Computed values

Within r²SCAN, an O atom (bonded to 2 Ga and 1 Zn; 2.78 Å from the defect) at an O vacancy holding one H (charge -1; as H on metal; the missing O was bonded to 2 Ga and 1 Zn; nearest metals Ga at 1.8 Å, Ga at 1.8 Å, Zn at 2.4 Å, Zn at 3.0 Å and Zn at 3.3 Å) in gallium zinc oxide (amorphous, 1 Ga per 1 Zn) (remark: such values missed their lab check; a learned potential made the glass; metals trap two of the electrons) is found to have a C_Q (e²qQ/h) of ¹⁷O of 5.46 MHz and a quadrupolar asymmetry parameter ηQ of 0.26.
Within r2SCAN with semicore states, an O atom (bonded to 1 In and 2 Ga at 1.85 to 2.04 Å) in amorphous indium gallium zinc oxide with an atomic ratio of In:Ga:Zn = 1:4:1 (defect-free, quenched sample 7) (remark: such values missed their lab check; a learned potential made the glass) is found to have a C_Q (e²qQ/h) of ¹⁷O of 5.52 MHz.